Computed values

| Formula | Space group | Theory | net magnetic moment μ [μB/atom] |
|---|---|---|---|
| Hg₂O₁₂Ti₅ | #81 | PBE | 0.00 |